First-principles data

compound; symmetry; theory; vib. free energy (50 K) [meV per atom]; vib. free energy (100 K) [meV per atom]; vib. free energy (200 K) [meV per atom]; vib. free energy (298 K) [meV per atom]; vib. free energy (600 K) [meV per atom]; vib. free energy (1000 K) [meV per atom]
ZnMnCr4S8; F-43m; DFT (r2SCAN); 46; 44; 33; 12; -92; -288
ZnMn3F8; #21; r2SCAN+U; 45; 43; 29; 7; -103; -307